## the reaction CH3OH* → CH3O* + H* on Mo(110) precovered with 2.3 (Cp) per nm², 1.75 nm² cell
r2SCAN+rVV10//rev-vdW-DF2 results
remark: the same calculation in rev-vdW-DF2 missed its lab check on clean surfaces' barriers; the barrier may be too high, as the path starts above the reactants' lowest state; the clean surface's cell may differ in width
ΔE<sub>a</sub>,app (covered − clean), with gas-phase reference states: 0.28 eV

## reaction Ru(Cp)* → Ru(cyclo[CCHCHCHCH])* + H* on Ru(0001) precovered with 3.9 CN per nm², lateral cell area: 1.02 nm²
RPBE//rev-vdW-DF2 results
remark: it binds differently on the clean surface
ΔE<sub>a</sub>,app (covered − clean), with gas-phase reference states: -0.01 eV